At the transition-state theory on PBEsol level, a lone Bi adatom on stepped Rh(111) at the B step (triangular microfacet) (remark: the same calculation in r2SCAN+rVV10 missed its lab check on barriers) shows a step-edge diffusion hop rate per path along the lower side of the step at 25 °C of 170 s⁻¹, a step-edge diffusion hop rate per path along the lower side of the step at 100 °C of 17000 s⁻¹, a step-edge diffusion hop rate per path along the lower side of the step at 250 °C of 3e+06 s⁻¹ and a step-edge diffusion hop rate per path along the lower side of the step at 400 °C of 5.3e+07 s⁻¹.